DFT results

r²SCAN gives Y12Co6Zn [Im-3] a nearest neighbours (Co–Co) of 2.17 Å, a nearest neighbours (Y–Co) of 2.72 Å and a nearest neighbours (Y–Zn) of 3.45 Å.

r²SCAN gives monoclinic lanthanum cerium yttrium nitride (LaCeY2N4) [P2/m] a nearest neighbours (Y–N) of 2.46 Å, a nearest neighbours (Ce–N) of 2.52 Å and a nearest neighbours (La–N) of 2.58 Å.

r²SCAN gives orthorhombic intermetallic BaSr5Ag6 [Cmmm] a nearest neighbours (Sr–Ag) of 3.32 Å and a nearest neighbours (Ba–Ag) of 3.45 Å.

r²SCAN gives orthorhombic intermetallic ThCu5Sn [Pnma] a nearest neighbours (Cu–Cu) of 2.51 Å, a nearest neighbours (Cu–Sn) of 2.68 Å and a nearest neighbours (Th–Cu) of 2.85 Å.

r²SCAN predicts that tetragonal iron nickel rhodium nitride (FeNi2RhN) [P4/mmm] has a nearest neighbours (Ni–N) of 1.87 Å, a nearest neighbours (Fe–N) of 1.93 Å and a nearest neighbours (Fe–Rh) of 2.65 Å.

r²SCAN predicts that orthorhombic strontium vanadium oxide (SrV3O9) [C222_1] has a nearest neighbours (V–O) of 1.62 Å and a nearest neighbours (Sr–O) of 2.57 Å.

r²SCAN predicts that monoclinic Hf6C3ON2 [C2/m] has a nearest neighbours (Hf–C) of 2.23 Å, a nearest neighbours (Hf–N) of 2.29 Å and a nearest neighbours (Hf–O) of 2.36 Å.

r²SCAN gives Y3Sc2Mg2 [Cmmm] a nearest neighbours (Sc–Sc) of 2.98 Å, a nearest neighbours (Sc–Mg) of 3.25 Å, a nearest neighbours (Y–Sc) of 3.37 Å and a nearest neighbours (Y–Y) of 3.42 Å.

r2SCAN+rVV10 predicts that triclinic C23H28NO3P [P1] has a nearest neighbours (C–H) of 1.08 Å, a nearest neighbours (C–C) of 1.21 Å, a nearest neighbours (C–N) of 1.34 Å, a nearest neighbours (C–O) of 1.46 Å and a nearest neighbours (P–O) of 1.46 Å.

r²SCAN gives Rh6Ge2Si [P-62m] a nearest neighbours (Rh–Ge) of 2.38 Å and a nearest neighbours (Rh–Si) of 2.44 Å.

r2SCAN+rVV10 predicts that C7H5NO4 [P-1] has a nearest neighbours (H–O) of 1.01 Å, a nearest neighbours (C–H) of 1.08 Å, a nearest neighbours (O–N) of 1.22 Å, a nearest neighbours (C–O) of 1.23 Å and a nearest neighbours (C–C) of 1.38 Å.

r2SCAN+U gives monoclinic sodium iron oxide (Na4FeO3) [P2_1/c] a nearest neighbours (Fe–O) of 1.87 Å and a nearest neighbours (Na–O) of 2.20 Å.

r²SCAN gives tetragonal intermetallic CoAg3Zn4 [P4/mmm] a nearest neighbours (Co–Zn) of 2.50 Å and a nearest neighbours (Ag–Zn) of 2.74 Å.

r²SCAN predicts that cubic Cu6CeO8Cl [Fm-3m] has a nearest neighbours (Cu–O) of 1.92 Å, a nearest neighbours (Ce–O) of 2.32 Å and a nearest neighbours (Cu–Cl) of 3.28 Å.

r²SCAN gives rhombohedral intermetallic Hf3VZn8 [R3m] a nearest neighbours (Zn–Zn) of 2.54 Å, a nearest neighbours (Hf–Zn) of 2.94 Å and a nearest neighbours (V–Zn) of 2.97 Å.

r²SCAN predicts that hexagonal calcium gold aluminum silicide (Ca3AuAl3Si2) [P-62m] has a nearest neighbours (Al–Si) of 2.69 Å, a nearest neighbours (Au–Al) of 2.76 Å and a nearest neighbours (Ca–Au) of 2.96 Å.

r2SCAN+rVV10 gives BaSrIr2Si2 [P4mm] a nearest neighbours (Ir–Si) of 2.38 Å, a nearest neighbours (Sr–Si) of 3.23 Å and a nearest neighbours (Ba–Si) of 3.36 Å.

r2SCAN+rVV10 predicts that monoclinic RbCsGeOSeS [C2/m] has a nearest neighbours (Ge–O) of 1.84 Å, a nearest neighbours (Ge–S) of 2.15 Å, a nearest neighbours (Ge–Se) of 2.29 Å, a nearest neighbours (Cs–O) of 3.23 Å and a nearest neighbours (Rb–S) of 3.25 Å.

r²SCAN gives orthorhombic intermetallic Pt8Au [Immm] a nearest neighbours (Pt–Pt) of 2.77 Å and a nearest neighbours (Au–Au) of 2.78 Å.

r²SCAN predicts that monoclinic intermetallic Ti2Pt3Cu4 [C2/m] has a nearest neighbours (Ti–Pt) of 2.55 Å and a nearest neighbours (Cu–Cu) of 2.59 Å.

r²SCAN predicts that monoclinic intermetallic La4RuIr2 [C2/m] has a nearest neighbours (La–Ru) of 2.84 Å and a nearest neighbours (Ir–Ir) of 2.89 Å.

r²SCAN gives La4Ni2Pd [Cc] a nearest neighbours (La–Ni) of 2.74 Å and a nearest neighbours (La–Pd) of 2.84 Å.

r²SCAN predicts that Zr5H8 [I4/m] has a nearest neighbours (Zr–H) of 2.07 Å.

r²SCAN gives La2Rh2H5 [Imma] a nearest neighbours (Rh–H) of 1.85 Å and a nearest neighbours (La–H) of 2.62 Å.